Simulation summary

OH-terminated amorphous SiO2 (4.1 OH nm⁻²), band of the antisymmetric N-C stretch of CH3 bonded to N (the higher in wavenumber of 2 such; one mode per cell) at the reacting site after the step O-H* + SiMe2(NMe2)2 → O-SiMe(NMe2)2* + CH4, 1.5 nm² cell by r2SCAN+rVV10 (remark: such values missed their lab check in r2SCAN+rVV10; one small patch, and a learned potential made the glass; the product may have lower forms) -> harmonic normal-mode frequency 1200 cm⁻¹